Calculated properties

When the polar Pca2₁ phase of HfO2 with 3.12 cat.% Gd and F on 1.56% of anion sites (zero stress, single Hf31GdO63F SQS, homogeneous polarization switching via the tetragonal phase) is calculated with DFT (r2SCAN) (remark: not checked against measurements), the switching barrier is 81.6 meV per formula unit, the energy of the reversed state relative to the start, with the dopants left in place is 2.6 meV per formula unit and the spontaneous polarization (half the charge switched along c) is 50.2 μC/cm². We ran optB88-vdW//rev-vdW-DF2 on the reaction SiBr3I* → SiBr3* + I* on Si-terminated TaSi2(10-12) (remark: not checked against measurements; the surface itself rearranges) and found that its reaction energy (each species adsorbed separately) is -1.54 eV. We ran DFT (r2SCAN) on substitutional zinc in Cu (copper) in Fm-3m and found that its relaxation volume (216-site supercell) is 1.9 Å³, its distance from the defect atom to the nearest Cu atom is 2.54 Å and its Bader charge of the Zn defect atom is 0.24 e. We ran PBEsol on r2SCAN+rVV10 geometries on an m-phase (P21/c) ZrO2(001) capacitor with Ru(0001) top and bottom electrodes shorted together (8 cation planes thick, clamped to the polar phase's lattice, twofold axis a along the polar phase's long axis, hcp Ru strained to fit the film, abrupt single-domain model) (remark: not checked against measurements; the electrode is strained by up to 5.5%) and found that its out-of-plane electric field in the film (magnitude) is 0.0 MV/cm. When a substitutional cobalt impurity at the aluminum site in AlN (aluminum nitride) (defect charge -1, spin moment 3 μB, concentration 1·10²⁰ cm⁻³, neglecting scattering by free electrons and holes) is calculated with HSE06 (partly with r2SCAN force constants) + T-matrix and Boltzmann transport (remark: the same calculation in r2SCAN missed its lab check on dopants that give free carriers; leaves out scattering by the defect's spin or reorientation), the mean phonon-defect scattering rate from the mass change alone (2 THz) is 0.18 ns⁻¹, the mean phonon-defect scattering rate from the mass change alone (3 THz) is 1.1 ns⁻¹, the mean phonon-defect scattering rate from the mass change alone (4 THz) is 4.9 ns⁻¹, the mean phonon-defect scattering rate from the mass change alone (6 THz) is 74 ns⁻¹, the mean phonon-defect scattering rate from the mass change alone (8 THz) is 54 ns⁻¹ and the mean phonon-defect scattering rate from the mass change alone (12 THz) is 45 ns⁻¹. We ran r2SCAN-D4/SMD//B3LYP-D4 on Si-N bond breaking by H3PO4(aq) in SiBN modeled as a Si(NH2)3-NHBH2 cluster (extra explicit waters: 3, etchant: 1 M, mechanism: associative, path: alternative to the lowest found) (remark: this method missed its lab check; ωB97M-V's Si-N barriers are far below those from measured etch rates) and found that its Gibbs energy barrier at 25 °C (largest rise from the reactants or any minimum reached first) is 103.4 kJ/mol. When the homogeneous gas-phase reaction of MoO2I2 with SiH3N(CH3)2 producing MoO2(N(CH3)2)I with release of SiH3I is calculated with PW6B95-D3(BJ)//ωB97X-D3(BJ) (remark: not checked against measurements), the activation enthalpy at 298 K (from separated reactants, singlet path) is 33.9 kJ/mol. We ran hybrid DFT (HSE06) on near-interfacial V_O in an amorphous Al2O3/In3GaZn2O8 bilayer, both layers amorphous (site with 1 Ga, 1 In and 2 Zn neighbors in amorphous In3GaZn2O8, 6.8 Å away from interface 1) (remark: one site in one model; one charge is only metastable; the glass itself may hold the carrier; includes a wider rearrangement of the stack; not converged with the cell's size; an unsure charge correction; a lower structure may be missing; this method missed its lab check) and found that its transition level above valence band of amorphous Al2O3 (+2/0) is 2.18 eV and its transition level below conduction band of amorphous Al2O3 (+2/0) is 3.26 eV. We ran DFT-PBEsol on gallium- and lanthanum-codoped wurtzite AlN, with 4.17% and 4.17% of cation sites occupied, respectively (fully relaxed, single Al44Ga2La2N48 SQS) and found that its longitudinal sound speed along c at open circuit is 9.95 km/s. We ran PBEsol on HSE06 geometries on a vacancy on the yttrium sublattice in C-type yttria (charge +1, spin 1, on the Y site with 6 O at a mean 2.28 Å, about C1 symmetry, nucleus: Y with 6 O at 2.23 to 2.32 Å, 2.28 Å from the atom with the most spin) (remark: the state is in doubt) and found that its net spin on the atom (in its Voronoi cell) is -0.003 electrons. We ran PBEsol + Boltzmann transport with a constant mean free path on MgZn2-type KAg2 (geometry optimized at the r²SCAN level) (remark: the same calculation in r2SCAN missed its lab check) and found that its ordinary weak-field Hall coefficient at 295 K (negative if electron-like) (field along a) is -0.955 ×10⁻¹⁰ m³/C, its ordinary weak-field Hall coefficient at 295 K (negative if electron-like) (field along c) is -4.34 ×10⁻¹⁰ m³/C and its ordinary weak-field Hall coefficient at 295 K (negative if electron-like) (averaged over directions) is -2.08 ×10⁻¹⁰ m³/C. We ran B2GP-PLYP-D3(BJ)//ωB97X-D3(BJ) on gaseous PtS⁺ (quartet, cation of: platinum monosulfide) (remark: the doublet is spin-contaminated, so the true gap may differ much) and found that its electronic energy of the doublet relative to the quartet is 0.17 eV. When the reaction Ge2H6(g) → Ge2H5* + H* (dissociative adsorption) at neighbouring atoms of two dimers in one row (bare Ge and bare Ge) on bare germanium (001) wafer surface, 2×1 reconstructed (periodic surface cell, 2.56 nm²) is calculated with rev-vdW-DF2//r2SCAN+rVV10 (remark: not checked against measurements), the adsorption energy before reaction (negative if bound) is -0.51 eV and the reaction energy (from the separated reactants to the product) is -1.32 eV. When rutile TiO2 with 2 Y for Ti and 1 O vacancy in 8 formula units (lowest arrangement found, (101) film clamped to the lattice of MoO2, space group P1, the ideal rutile cell's axes, single domain at 0 K and fixed strain) is calculated with DFT-PBEsol (remark: the same calculation in r2SCAN+rVV10 missed its lab check; undoped rutile TiO2 comes out much too soft), the permittivity between fields of ±1 MV/cm (normal to the film) is 41.0, the polarization induced by 1 MV/cm (normal to the film, in the stiffer sense) is 3.53 μC/cm² and the energy density stored at 1 MV/cm (normal to the film, in the stiffer sense) is 1.76 J/cm³. When tricarbonyl(cycloheptatriene)molybdenum adsorbed on a full inhibitor layer of acetylacetone (enol) (bound by Hacac + NH2* → C5H7O2* + NH3; 3.4 per nm²), less one molecule per cell, on a-Si3N4 surface bearing 4.3 NH2 groups and 4.3 NH groups per nm² (lateral cell area 1.16 nm², under 10 Pa of gas) is calculated with transition-state theory on r2SCAN+rVV10 (remark: not checked against measurements; one patch of a glass that a learned potential made; the slab has a lower form; with estimated vibrations), the log10 of the equilibrium fractional coverage by the intact molecule, ignoring reactions (250 °C) is -7.2. We ran DFT (r2SCAN) on Hf5Ir3 in P63/mcm and found that its lattice constant a is 7.943 Å and its lattice constant c is 5.503 Å. We ran DFT (r2SCAN) on a Zn atom (neighbours O at 1.89, 1.93, 1.97 and 2.03 Å; nearest metal Zn at 2.96 Å; 5.11 Å from the defect) at an O vacancy holding one H (charge 0; as H on metal; the missing O was bonded to 2 Ga and 1 Zn; nearest metals Ga at 1.9 Å, Ga at 1.9 Å, Zn at 2.0 Å, Ga at 3.6 Å and Ga at 3.6 Å) in amorphous Ga-Zn oxide (Ga:Zn = 1:1) (remark: a learned potential made the glass; it may ionize in a larger cell; this form is never the stable one in HSE06) and found that its net s spin on the atom (in its PAW sphere) is 0.004 electrons, its net p spin on the atom (in its PAW sphere) is 0.004 electrons and its net d spin on the atom (in its PAW sphere) is 0.004 electrons. When the reaction [C5H7O2]* + MoOF4 → F* + [C5H7O2]MoOF3* at a full inhibitor layer of acetylacetone (enol) (bound by Hacac → C5H7O2* + ½ H2; 2.7 per nm²) on pristine W(110) (simulation cell cross-section 1.48 nm²) is calculated with r2SCAN+rVV10 (remark: an unconfirmed saddle), the reacting Mo-O distance at the transition state is 2.26 Å, the reacting Mo-F distance at the transition state is 2.63 Å and the reacting F-W distance at the transition state is 2.15 Å. We ran HSE06 on r2SCAN geometries on an O atom (bonded to 1 In and 3 Zn; 3.57 Å from the defect) at interstitial H (charge -1; as H on metal; nearest metals Zn at 1.8 Å, In at 1.8 Å, Zn at 3.0 Å, Ga at 3.0 Å and In at 3.0 Å) in amorphous mixed oxide of indium, gallium and zinc in the atomic proportions 2:1:2 (remark: such values missed their lab check; a learned potential made the glass; usually not the lowest form at this charge; includes a lasting rearrangement of the glass) and found that its quadrupole coupling C_Q of ¹⁷O is -2.23 MHz. We ran RPBE//rev-vdW-DF2 on the Nb(N(CH3)2)5 surface species on the Si-terminated (10-12) face of NbSi2 (remark: the same calculation in rev-vdW-DF2 missed its lab check) and found that its adsorption energy (negative if bound) is 0.63 eV and its formation energy (against Nb(s), CH4(g), NH3(g) and H2(g)) is 12.50 eV. We ran rev-vdW-DF2 on Cu(CH3NC(CH3)NCH2) adsorbed on Al-terminated θ-CuAl2(001) (remark: this method missed its lab check; some starts fell apart, so it may be short-lived) and found that its formation energy (against Cu(s), CH4(g), NH3(g) and H2(g)) is 3.36 eV. We ran LDA on r2SCAN+rVV10 geometries on a shorted capacitor of polar (Pca21) HfO2 (001) between LaO-ended LaNiO3(001) electrodes (8 cation planes thick, cubic perovskite LaNiO3 strained to fit the film, abrupt single-domain model, polarization counted from cubic fluorite) (remark: not checked against measurements; the electrode is strained by up to 6.6%; an electrode reconstructed) and found that its out-of-plane electric field in the film (negative if it opposes the polarization) is -1.7 MV/cm. We ran DFT (r2SCAN) on a substitutional silicon impurity at the gallium site in GaAs (gallium(III) arsenide) (charge +1, Td symmetry, local vibrational mode: the only one, 3-fold degenerate) and found that its share of the mode's kinetic energy (on the defect's Si) is 0.81, its share of the mode's kinetic energy (on an As 2.40 Å from the defect's Si, the highest in share of 4 such) is 0.04, its share of the mode's kinetic energy (on an As 2.40 Å from the defect's Si, the 2nd highest in share of 4 such) is 0.04, its share of the mode's kinetic energy (on an As 2.40 Å from the defect's Si, the 3rd highest in share of 4 such) is 0.04 and its share of the mode's kinetic energy (on an As 2.40 Å from the defect's Si, the 4th highest in share of 4 such) is 0.04. When lithium diffusing interstitially in HfN (hafnium mononitride) in Fm-3m is calculated with RPBE on r2SCAN geometries (remark: not checked against measurements), the migration barrier (in all three dimensions) is 1.45 eV and the solution energy at the highest saddle (against bulk Li) is 6.04 eV.